Simulation summary

RPBE gives substitutional Ru–V_Rh pair diffusion along the Σ3 (111)[1$\bar{1}$0] symmetric tilt grain boundary in CsCl-type RhAl (remark: not checked against measurements) a segregation energy relative to the same defect in bulk RhAl (negative = favourable) of -0.01 eV.